crystal; symmetry; functional; electron band mass [m0]
tetragonal CuCs2BrCl6; I4/mmm; LDA; 0.43